Simulation summary

| Formula | Theory | Remark | Reaction energy (electronic) [eV] | Gibbs free energy change at 200 °C for gaseous reactants and products each at 1 bar [eV] | Gibbs free energy change at 300 °C for gaseous reactants and products each at 1 bar [eV] | Gibbs free energy change at 400 °C for gaseous reactants and products each at 1 bar [eV] |
|---|---|---|---|---|---|---|
| the reaction 1/2 [CoCl2]2(g) + 5/2 SiH3N(CH3)2(g) → CoSi2(s) + 1/2 SiCl4(g) + 5/2 HN(CH3)2(g) + 5/2 H2(g) | r²SCAN+rVV10//rev-vdW-DF2 | this method missed its lab check, putting depositions too far uphill | -2.84 | -3.79 | -4.00 | -4.21 |
| the reaction MoO2Br2(g) + 3/2 N2H4(g) → Mo(s) + 3/2 N2(g) + 2 HBr(g) + 2 H2O(g) | optB88-vdW//rev-vdW-DF2 | this method missed its lab check, putting depositions too far uphill | 0.47 | -1.85 | -2.25 | -2.66 |
| reaction Co(CO)3(NO)(g) → Co(s) + 3 CO(g) + NO(g) | optB88-vdW//rev-vdW-DF2 | this method missed its lab check, putting depositions too far uphill | 3.76 | 1.55 | 1.14 | 0.73 |
| the reaction 2 Ru(CO)5(g) + 6 SiH2I2(g) → Ru2Si3(s) + 3 SiI4(g) + 10 CO(g) + 6 H2(g) | r²SCAN+rVV10//rev-vdW-DF2 | this method missed its lab check, putting depositions too far uphill | 3.74 | -3.14 | -4.43 | -5.72 |